Calculated properties

Q: What does RPBE give for Os/Au(100) (single adatom) (remark: the same calculation in r2SCAN+rVV10 missed its lab check on barriers; the adatom is metastable, as it's lower once it enters or rearranges the surface)?
A: The activation energy for adatom hopping along the easiest direction is 1.447 eV and the adatom–surface atom exchange barrier, E_ex is 0.035 eV.